Calculated properties

Si(100)-(2×1), with one Cl on each dimer atom, surface Cl atom (bonded to Si, and to Al of the adsorbate; 0.2 Å below the adsorbate-free surface's top heavy atom) beside reacted AlHMe2 (split into CH4AlCl (with Cl from the slab, on Cl) and CH3 (on Si)), coverage 0.85 per nm² | r2SCAN+rVV10 (remark: other products may be lower) | bond distance R(Cl–Si) 2.14 Å | bond length between surface Cl and adsorbate Al 2.50 Å